Crystal; System; Theory; Integrated spin magnetization in the atom's Voronoi volume [electrons]; Atomic s spin population ρs (PAW sphere) [electrons]; Integrated p spin density inside the atomic PAW sphere [electrons]; d-projected spin magnetization within the atom's PAW sphere [electrons]
silicon (Si); Fe_i-Ga_Si associate, charge 0, spin 3/2, about C3v symmetry, nucleus: Ga with 4 Si at 2.33 to 2.44 Å and 1 Fe at 2.49 Å, part of the defect, 2.49 Å from the atom with the most spin; HSE06; 0.025; -0.003; 0.019; 0.006